* ZrPtGa [P6̄2m]: r²SCAN mass density 11.20 g/cc, ΔE vs. competing phases 9 meV atom⁻¹, atomization energy per atom 5.81 eV per atom, total density of states (TDOS) at E_F 0.21 per eV per atom
* AgZnSiO₂(BO₃) [I4̄]: GGA-PBEsol net magnetization 0.0 μB/atom
* Bi₂S₃ (bismuth trisulfide) [Ia3̄], (100) surface plane: r2SCAN+rVV10 γ_surf 0.4 J/m2
* alpha-molybdic oxide [Pnma]: r2SCAN+rVV10 self-trapping energy E_ST for electrons 0.24 eV, self-trapped electron level depth 0.73 eV
* ordered In₀.₂₅Al₀.₇₅P [P4̄3m]: r²SCAN mass density 3.05 g/cc, ΔE vs. competing phases 12 meV atom⁻¹, atomization energy per atom 3.98 eV per atom
* K₃Ta₂As₄O₁₂Cl [P3̄]: r²SCAN mass density 4.33 g/cc, ΔE vs. competing phases 71 meV atom⁻¹, atomization energy per atom 5.01 eV per atom
* CuZr₃S₆ [P31m]: r²SCAN E_f -1.6 eV per atom
* ordered Sn₀.₅Ge₀.₅As [C2/m]: r2SCAN+rVV10 E_f 0.0 eV per atom